TASK run on substitutional N on an O site with added H near the amorphous Al2O3/amorphous InGaZn4O7 interface, 2.2 Å into the a-InGaZn4O7 from interface 1 (remark: one site in one model; one charge is only metastable; the glass itself may hold the carrier; the passivant doesn't stay bonded at the defect; includes a wider rearrangement of the stack; its depth differs with its charge; the same calculation in HSE06 missed its lab check) finished: (+3/+2) charge transition level above the VBM of amorphous InGaZn4O7 = -0.24 eV
HISS run on substitutional C on an O site with added H near the amorphous HfO2/amorphous InGaZn4O7 interface, 0.2 Å into the a-HfO2 from interface 1 (remark: one site in one model; one charge is only metastable; the glass itself may hold the carrier; the passivant doesn't stay bonded at the defect; includes a wider rearrangement of the stack; its depth differs with its charge; the same calculation in HSE06 missed its lab check) finished: (+1/-1) charge transition level above the VBM of amorphous InGaZn4O7 = 3.61 eV